TiPt3SSe7 in #6, neutral V_Se center (site 5 of 7), relative to the pure elements, supercell of 24 atoms
functional: PBE+D3(BJ)
formation energy: 1.97 eV